Calculated properties

We ran PBEsol on HSE06 geometries on a Mg-on-Si substitution in 4H-silicon carbide in #186 (4H polytype, charge -1, spin 1/2, on the quasi-cubic site of Si, about Cs symmetry, nucleus: C with 4 Si at 1.88 to 1.90 Å, 2.88 Å from the atom with the most spin, mean of 2 alike) (remark: a mean over unlike nuclei or directions) and found that its isotropic HFCC for ¹³C is 7.76 MHz, its b(¹³C) (where A∥ = a + 2b) is 6.75 MHz and its Voronoi spin population of the atom is 0.062 electrons. We ran r2SCAN on HSE06 geometries on a pair made of a native C interstitial and a native C interstitial in cubic diamond (carbon) (charge -1, spin 1/2, about C1 symmetry, nucleus: C with 4 C at 1.53 to 1.55 Å, 2.4 Å from the atom with the most spin) (remark: in a test radical the isotropic part was over 25% off the all-electron value) and found that its isotropic HFCC for ¹³C is 33.2 MHz and its b(¹³C) (where A∥ = a + 2b) is 1.77 MHz. When a C-on-O substitution in monoclinic zirconia (charge -1, spin 1/2, on the O site with 4 Zr at a mean 2.21 Å, about C1 symmetry, nucleus: C with 4 Zr at 2.17 to 2.28 Å, part of the defect and with the most spin) is calculated with PBEsol on HSE06 geometries (remark: this charge is never the stable one), the isotropic HFCC for ¹³C is 29.8 MHz, the b(¹³C) (where A∥ = a + 2b) is 52.8 MHz and the Voronoi spin population of the atom is 0.637 electrons. We ran r2SCAN on HSE06 geometries on a pair made of C at a substitutional site and a Si vacancy in diamond cubic silicon in #227 (charge -1, spin 1/2, about Cs symmetry, nucleus: C with 3 Si at 1.86 Å, part of the defect, 4.35 Å from the atom with the most spin) (remark: in a test radical the isotropic part was over 25% off the all-electron value) and found that its isotropic HFCC for ¹³C is 7.07 MHz and its b(¹³C) (where A∥ = a + 2b) is 2.53 MHz.